Simulation summary

| compound | system | method | remark | aluminum 2p3/2 core-electron binding energy shift (ΔCEBE) from the same level in the substrate [eV] |
|---|---|---|---|---|
| bare, unpassivated (0001) surface of the α polymorph of Al2O3 | surface Al atom (bonded to 3 O, and to I of the adsorbate; 0.4 Å above the adsorbate-free surface's top heavy atom; one of 3 alike) beside reacted TiI4 (split into I3Ti (on Al and O) and I (on Al)), surface coverage 0.73 nm⁻² | PBEsol ΔSCF on r2SCAN+rVV10 geometries | its lab check passed, but had no case like this; other products may be lower | 0.33 |